gas-phase ligand exchange between Sn(C2H5)Cl3 and Zn(C2H5)2 to form Sn(C2H5)2Cl2 and Zn(C2H5)Cl by transition-state theory with Eckart tunneling on ωB97M-V//ωB97X-D3(BJ) (remark: not checked against measurements) => log10 P_rxn (per collision, T = 100 °C, high-pressure limit) -10.3, log10 P_rxn (per collision, T = 200 °C, high-pressure limit) -9.7, log10 P_rxn (per collision, T = 300 °C, high-pressure limit) -9.2, log10 P_rxn (per collision, T = 400 °C, high-pressure limit) -8.9
protolytic elimination of HBr from WHBr4 + H2 to form WH2Br3 in the gas phase by transition-state theory with Eckart tunneling on CCSD(T)//ωB97X-D3(BJ) (ωB97X-V for some structures) (remark: the same calculation in ωB97M-V missed its lab check on rates; strong spin-orbit coupling is left out; its basis overbinds saddles with such heavy atoms, so the barrier is probably too low) => common logarithm of the high-pressure limiting rate coefficient in cm³ molecule⁻¹ s⁻¹ at 100 °C -23.6, common logarithm of the high-pressure limiting rate coefficient in cm³ molecule⁻¹ s⁻¹ at 200 °C -21.1, common logarithm of the high-pressure limiting rate coefficient in cm³ molecule⁻¹ s⁻¹ at 300 °C -19.4, common logarithm of the high-pressure limiting rate coefficient in cm³ molecule⁻¹ s⁻¹ at 400 °C -18.2
oxygen vacancy near the Al2O3/Ge(001) interface, 0.6 Å into the amorphous Al2O3 from interface 2, the lower (001) face of Ge against Al2O3, at a site bonded to 1 Al + 2 Ge, Fermi level at the VBM of Ge, against O2 molecules by DFT-HSE06 (remark: one site in one model; includes a wider rearrangement of the stack; not converged with the cell's size; not checked against measurements) => formation energy (q = -2) 5.28 eV
amorphous InGaZnO_x (In/Ga/Zn molar ratio 4/1/1), Zn atom (bonded to 4 O; 2.31 Å from the defect) at an O vacancy holding two H (charge +2; as one H on metal and a hydroxyl; the missing O was bonded to 3 In and 1 Zn; nearest metals In at 2.1 Å, In at 2.3 Å, Zn at 2.3 Å, In at 2.6 Å and Ga at 3.3 Å) by HSE06 on r2SCAN geometries (remark: such values missed their lab check; a learned potential made the glass) => electric quadrupole interaction constant C_Q(⁶⁷Zn) 47.1 MHz
hexagonal WC (P-6m2, hexagonal), vacancy-mediated migration of Au, W sublattice, paired with V_W, rich limits at the elemental references or the onset of spontaneous vacancy formation, other compounds not considered by optB86b-vdW on r2SCAN geometries (remark: the same calculation in r2SCAN missed its lab check; diffusion in real samples may be far faster) => activation energy of diffusion with equilibrium vacancies, W-rich 9.50 eV, activation energy of diffusion with equilibrium vacancies, C-rich 9.01 eV
indium zinc oxide (amorphous, 1 In per 1 Zn), O atom (bonded to 3 In and 1 Zn; 3.27 Å from the defect) at an O vacancy holding one H (charge +1; as H on metal; the missing O was bonded to 1 In and 2 Zn; nearest metals Zn at 1.8 Å, Zn at 1.9 Å, In at 2.4 Å, In at 3.4 Å and Zn at 3.5 Å) by LAK on r2SCAN geometries (remark: such values missed their lab check; a learned potential made the glass) => ¹⁷O NMR quadrupolar coupling parameter C_Q 2.40 MHz
bare Ir(111), surface Ir atom (bonded to 9 Ir, and to N of the adsorbate; 0.1 Å above the adsorbate-free surface's top heavy atom) beside intact adsorbed HNEtMe, coverage 0.98 per nm² by PBEsol ΔSCF on r2SCAN+rVV10 geometries (remark: its lab check passed, but had no case like this) => EB(Ir 4f7/2) (EF = 0, calibrated to one experimental line) 60.67 eV, ΔEB(Ir 4f7/2) relative to the substrate line -0.14 eV
the second transition state in the aqueous cleavage of the Si-N bond of Si(OPO(OH)2)(OH)2-NHSiH3 (a cluster model of nitride in phosphoric acid) by water (helped by NH3), 3 further explicit waters, etchant at 1 mol/L, associative path; at this point: Si-N breaks by B3LYP-D4/C-PCM => Si–N_LG distance (LG: leaving group) 2.662 Å, imag. freq. (abs. value) 76 cm-1
reaction TaH2(NH2)Cp2* → TaH(NH2)Cp2* + H* on N-terminated ε-TaN(10-11) by harmonic transition-state theory on RPBE//rev-vdW-DF2 (remark: an H atom lies under the surface at this top, so a lower path may exist) => log10 k_fwd (s⁻¹) at 200 °C 4.4, log10 k_fwd (s⁻¹) at 300 °C 5.9, log10 k_fwd (s⁻¹) at 400 °C 7.0
the aqueous cleavage of the Ge-Si bond of GeH2-Si on an edge of a ten-atom cage cut from silicon and capped with H, as on a (100) face, with Si elsewhere (a cluster model of SiGe) by OH⁻, 3 further explicit waters, etchant at 1 mol/L, direct path with no adduct by ωB97M-V/SMD//B3LYP-D4 (remark: this method missed its lab check) => Gibbs free energy of association of the separated reactants into the reactant complex at 25 °C 30.1 kJ/mol, G(intermediate) − G(separated reactants) at 25 °C (bond broken, new group on the center) 82.5 kJ/mol, Gibbs energy ΔG of transition state 2 (transfer of hydrogen) relative to the infinitely separated reactants at 25 °C 116.3 kJ/mol, ΔGPC relative to isolated reactants (T = 25 °C) 46.7 kJ/mol
polar orthorhombic HfO2 (Pca21, orthorhombic), Y-on-Hf substitution next to a Si-on-Hf substitution (YHf–SiHf), ground-state structure at each charge state q by DFT-HSE06 (remark: the pair may not be bound; not checked against measurements) => minimum eigenvalue of the elastic dipole tensor P(q = -3), electron chemical potential at the VBM (positive for a defect that expands the host) 17.7 eV, intermediate principal value of the force dipole tensor (elastic dipole, positive for dilation of the crystal) in the -3 charge state, EF at the valence band top 20.7 eV, largest elastic dipole eigenvalue at charge -3, Fermi energy at the valence-band maximum (positive if the lattice expands) 30.3 eV
Ti atom at the coherent Rh/Ru interface with Rh(111) ∥ Ru(0001), area per solute 0.75 nm², surface cell ratio 1:1, relative rotation 0°, residual Ru strain -0.6% / -0.6% by DFT-r2SCAN (remark: this method missed its lab check; an idealized interface, with no sites tried inside the Ru; the host has moments that may be an artifact; the conductor would break within itself first) => Rice-Wang change in cleavage work per impurity atom (negative when embrittling), impurity left on the Ru side of the cleaved interface 1.73 eV, segregation-induced change in ideal work of fracture per unit area, solute ending up on the Ru fracture surface 0.37 J/m^2
CHCHNH adsorbed on the Co/Si-terminated CoSi2(110) surface by RPBE//rev-vdW-DF2 (remark: the same calculation in rev-vdW-DF2 missed its lab check) => E_form (ref. CH4(g), NH3(g), H2(g)) 2.47 eV
the transition state of the gas-phase oxidative addition IrH(CO)3 + Si2H6 → IrH(SiH3)2(CO)3, singlet path by ωB97X-D3(BJ) => length of the breaking Si–Si bond 2.40 Å, breaking Si···Si Mayer bond order 0.91, Ir-Si distance (forming bond) 2.92 Å
Si-Si bond oxidation by CH3CO3H with HF in aqueous solution, SiHF2-SiH3 cluster model of silicon, microsolvated by 3 additional waters, 1 M etchant with its components preassociated, oxidation via a stepwise route by ωB97M-V/SMD//B3LYP-D4 (remark: this method missed its lab check; the change with temperature is unreliable) => maximum Gibbs energy rise from the reactants or any minimum to a later transition state at 80 °C 65.8 kJ/mol, log10(k_Eyring/s⁻¹) per bond at 80 °C with 1 mol/L pre-associated etchant 3.1
the reaction NiCpN* → Ni(Cp)* + N* on Al-terminated Ni2Al3(10-11) by optB88-vdW//rev-vdW-DF2 (remark: the same calculation in rev-vdW-DF2 missed its lab check) => activation energy from the adsorbed reactant 0.44 eV
Br/Si(001)-(2×1), neutral Pb atom on Si's site, surface supercell of 2.36 nm² by RPBE//r2SCAN+rVV10 (remark: r2SCAN+rVV10 missed its lab check) => E(top layer) − E(layer 9) -0.38 eV, E_seg, 9th → 2nd layer (negative if favorable) -0.18 eV, third-layer segregation energy between the dimer rows, referenced to the ninth layer, negative if favourable -0.24 eV, energy of the atom in the third layer under a dimer row relative to the ninth layer 0.04 eV, E_seg, 9th → 4th layer, between dimer rows (negative if favorable) -0.23 eV, energy change on moving the atom from the ninth to the fourth layer, beneath a dimer row 0.15 eV
V_O in a-In-Ga-Mg-O (In:Ga:Mg = 1:1:1), averaged across sites by DFT-r2SCAN (remark: a learned potential made the glass; not checked against measurements) => smallest single-jump barrier for the vacancy to move, charge +2 0.62 eV
Ge(111), with one H on each top Ge atom, etch step Br2(g) → Br (on a further Ge) + Br (on the site's own Ge), with the surface's Ge-Ge and Ge-Ge (the named bond) parted, and Ge-H formed (the first reaction of Br2 near the Ge-Ge back bond of (*Ge)3GeH), 1.25 nm² cell by r2SCAN+rVV10 => change in surface-normal dipole per cell at the TS vs. the pre-reaction surface (outward positive) -0.85 e Å, net charge on the reacting Ge atom at the transition state from Hirshfeld population analysis 0.07 e, μ⊥(products adsorbed) − μ⊥(initial surface) per cell, positive toward the vacuum -0.33 e Å
amorphous GeSe2, reaction Ge-Se + HF → Ge-F + H-Se of one molecule with one Ge-Se bond, at one 2.37 Å bond picked as typical, with the attacked Ge bonded to 4 Se, and the leaving Se to 2 Ge at an angle of 98° to the bond by rev-vdW-DF2 on r2SCAN+rVV10 geometries (remark: the same calculation in r2SCAN+rVV10 missed its lab check on reaction energies; a learned potential made the glass) => reaction energy relative to the gas-phase molecule and the pristine glass (negative = exothermic) 0.22 eV
gaseous Sn(tBu)(NMe2)3, name: (tert-butyl)tris(dimethylamido)tin by G0W0@ωB97X-D3(BJ)//ωB97X-D3(BJ) (remark: not checked against measurements) => IE of occupied level 8, numbered from the top with degenerate levels merged 13.2 eV, IE of occupied level 9, numbered from the top with degenerate levels merged 13.5 eV, IE of occupied level 10, numbered from the top with degenerate levels merged 13.8 eV, IE of occupied level 11, numbered from the top with degenerate levels merged 14.6 eV, IE of occupied level 12, numbered from the top with degenerate levels merged 15.0 eV, IE of occupied level 13, numbered from the top with degenerate levels merged 15.5 eV
bare wurtzite ZnO(10-10) surface, C atom (in C2H5S; bonded to 2 H, C and S) of reacted EtSH (split into C2H5S (on Zn) and H (on O)), adsorbed at a surface density of 0.75 × 10¹⁴ per cm² by HSE06 ΔSCF on r2SCAN+rVV10 geometries (remark: not checked against measurements; other products may be lower) => C 1s XPS binding-energy shift relative to C bonded to 2 H, C and S in gas-phase C2H5SH -1.28 eV
a single Ni adatom on Rh(111) under 3% of biaxial tension by r2SCAN+rVV10 (remark: this method missed its lab check on metal adatoms; the slab's magnetism may be an artefact) => E_ads (vs. isolated atom, negative = bound) -3.860 eV
AlN, Zn-on-Al substitution next to a Ge-on-Al substitution (ZnAl–GeAl), charge +1, spin 1/2, about C1 symmetry, nucleus: Zn with 4 N at 1.95 to 2.22 Å, part of the defect, 2.22 Å from the atom with the most spin by PBEsol on HSE06 geometries (remark: the isotropic part lacks core polarization) => isotropic hyperfine coupling constant of ⁶⁷Zn -15.6 MHz, ⁶⁷Zn anisotropic hyperfine constant b (A∥ = a + 2b) 7.89 MHz
amorphous InGaZnO_x (In/Ga/Zn molar ratio 2/1/3), O atom (bonded to 2 In and 2 Zn; 2.77 Å from the defect) at interstitial H (charge -1; as H on metal; nearest metals Zn at 1.6 Å, Zn at 1.7 Å, Zn at 2.8 Å, Zn at 2.8 Å and Ga at 3.0 Å) by DFT-r2SCAN (remark: such values missed their lab check; a learned potential made the glass; usually not the lowest form at this charge) => ¹⁷O NMR quadrupolar coupling parameter C_Q -2.88 MHz, EFG asymmetry parameter η 0.08
[Zn(C2H6O7P2)(H2O)4] in aqueous solution, octahedral, singlet, ligand bound by 2 phosphoryl O, protonated at alcohol O and phosphoryl O ×2; ligand, in any protonation state: 1-hydroxyethane-1,1-diphosphonate by ωB97M-V/SMD//B3LYP-D4 with no outer waters => ΔG_solv (implicit solvent) -208.0 kJ/mol, molecular dipole moment 12.86 D
wet-etch step in which aqueous OH⁻ breaks the Ge-O bond of the SiGe oxide model Ge(OH)F2-OSiH3, 3 additional explicit water molecules, 1 M etchant, associative mechanism by PBE0-D3(BJ)/SMD//B3LYP-D4 (remark: this method missed its lab check; the change with temperature is unreliable) => common logarithm of the transition-state theory (TST) rate per bond per second in 1 molar etchant at 80 °C 4.6
atomic C adsorbed on Ru/Si-terminated CsCl-type RuSi(110) precovered with 12.3 Si per nm², 0.97 nm² cell by rev-vdW-DF2 => shortest interfacial C–Si bond, adsorbate C to surface Si 1.81 Å, shortest interfacial C–Ru bond, adsorbate C to surface Ru 2.53 Å
wet etching of the Si-B bond of SiF3-BH3⁻ by HF2⁻ (cluster model of B-doped silicon), 3 additional explicit water molecules, 1 M etchant, associative mechanism by ωB97M-V/C-PCM//B3LYP-D4 (remark: this method missed its lab check; continuum solvation is poor at so high a charge) => ΔGPC relative to isolated reactants (T = 25 °C) -85.6 kJ/mol
aqueous half-reaction [Sn(C6H4O2)(OH)4]²⁻ + 2 H⁺ + 2 e⁻ → [Sn(C6H4O2)(OH)2]²⁻ + 2 H2O, ligand, in any protonation state: catecholate by PBE0-D3(BJ)/SMD//B3LYP-D4 with no outer waters (remark: the same calculation in ωB97M-V/SMD missed its lab check; the method's mean absolute error on like measurements is 0.38 V) => standard electrode potential relative to the standard hydrogen electrode (SHE) -0.05 V
gas-phase dissociative ionization e⁻ + P(iPr)3 → P(iPr)2 + iPr⁺ + 2 e⁻ by PBE0-D3(BJ)//ωB97X-D3(BJ) (remark: not checked against measurements) => thermochemical threshold at 0 K 9.98 eV
P diffusion into the Si-terminated IrSi(011) surface, b < a < c convention, P at 1.3 atoms/nm², from its ground-state adsorption site into its ground-state site within 2.15 Å by r2SCAN+rVV10 on rescaled rev-vdW-DF2 geometries (remark: not checked against measurements; a lower route may have been missed; the saddle leads to a state with a displaced host atom) => overall energy barrier without zero-point correction 2.49 eV